sphalerite ZnTe, +6.75% [001]/[110] shear strain by DFT (r2SCAN) → low-frequency dielectric constant 10.6 [measured: unstrained ZnTe (zincblende, F-43m): static permittivity 10.4]
Zn₂PdTa (space group P4/mmm, tetragonal) by PET-OMat-S (machine-learned potential) → formation energy per atom -0.22 eV atom⁻¹
GaFe₃Si₂ (space group P6/mmm, hexagonal) by DFT (r2SCAN) → magnetic moment 0.00 μB per atom
Au₂SrO₂ (space group I4₁/amd, tetragonal) by DFT-PBEsol (remark: doubtful) → average high-frequency dielectric constant 7.256, orientationally averaged refractive index in the long-wavelength limit 2.694
RhZrHf₂ (space group P4/mmm, tetragonal) by rSCAN → formation energy per atom -0.47 eV atom⁻¹
In₂MgGeN₄ (space group I-42m, tetragonal) by PET-MAD-S 1.6+D3(BJ) (machine-learned potential) → volume 13.5 Å³/atom
BiSeCl (space group P6₃mc, hexagonal) by HSE06@PBE → theoretical smallest direct gap 1.846 eV
SrS3 (space group Aea2) by DFT-PBEsol → minimum optical phonon frequency ω_min at the Γ point (imaginary modes negative) 37.66 cm⁻¹
KRb₃I₄ (space group Cmmm, orthorhombic) by rVV10 → theoretical E_gap 3.42 eV
Ba2AlGa3O8 (space group P1) by DFT-PBEsol → effective mass of electrons 0.38 m₀
Zn₂CdMgBa₂Se₆ (space group C2/m, monoclinic) by DFT (r2SCAN) (remark: doubtful) → harmonic mean of the directional hole effective masses 1.039 m₀
CsKIn2O2 (space group Cm) by DFT (r2SCAN) → average of the 3 shortest interatomic distances from the K site 2.875 Å
Hf2GaN (space group P63/mmc) by r2SCAN+SOC → density of electronic states g(E) within roughly 0.2 eV on either side of the Fermi level 0.275 states/eV per atom
CoNb₂ (space group I4/mcm, tetragonal), under biaxial strain of +3% in the (110) plane by hybrid DFT (HSE06) → theoretical E_gap 0.00 eV
SnHfZn₂O₆ (space group P2₁/c, monoclinic) by B3LYP → theoretical E_gap 4.61 eV
Fe₂LiIO₆ (space group R3, rhombohedral), keeping the LiNi₂IO₆ lattice by hybrid DFT (HSE06) → minimum optical phonon frequency ω_min at the Γ point (imaginary modes negative) 133.2 cm⁻¹